DFT results

Ga1 Nb1 Pt1 [F-43m], ε = +2% along [001], all other strain components zero | r²SCAN | energy relative to the unstrained structure 5.139 meV per atom | longitudinal stress in uniaxial tension (+) or compression (−) 4.741 GPa
Ge1 Hf1 O7 Si1 Sn1 [P1], -1.2% uniaxial deformation along [001] | r²SCAN | energy relative to the unstrained structure 0.601 meV per atom | longitudinal stress in uniaxial tension (+) or compression (−) -1.210 GPa
Ge2 Ti2 V1 Zr1 [P-4m2], -1% biaxial strain parallel to (001) | PET-OMat-S (machine-learned potential) | energy relative to the unstrained structure 2.500 meV per atom | ⟨σ_∥⟩ (tension positive) -2.389 GPa
Al2 As2 In1 P1 [I-4m2], -1% uniaxial deformation along [110] | GFN1-xTB (tight binding) | energy relative to the unstrained structure 0.336 meV per atom | longitudinal stress in uniaxial tension (+) or compression (−) -0.450 GPa